Calculated properties

formula & system & functional & remark & result \\
\hline
O_i near the SiO2/Si0.75Ge0.25(001) interface, Si0.75Ge0.25 strained to Si & 1.8 Å into the Si0.75Ge0.25 from interface 1, bonded to 2 Si at charge 0, bonded to 2 Si at charge -2 & HISS & one site in one model; one charge is only metastable; the defect moves or rebonds away from this site; its depth differs with its charge; the same calculation in HSE06 missed its lab check & E_t − E_v (0/-2), Si0.75Ge0.25 2.86 eV \\
Si vacancy with added 2 H near the interface of pseudomorphic Si0.75Ge0.25 on Si(001) & 3.4 Å into the Si0.75Ge0.25 from interface 1 & HSE06 & one site in one model; this method missed its lab check & E_t − E_v (0/-1), Si0.75Ge0.25 0.73 eV \\